DFT results

compound & method & remark & result \\
\hline
I4/mmm TiAl3(112) on P21/c TaON(100) & r2SCAN+rVV10 & - & shortest distance across 1.95 Å; interface dipole -0.76 eV \\
a-Ti0.6Zr0.4O1.22N0.52 gate dielectric on 4H-SiC & r2SCAN with hybrid band edges & a learned potential made the glass; this method failed a lab check: barrier for electrons & electron barrier -0.768 eV \\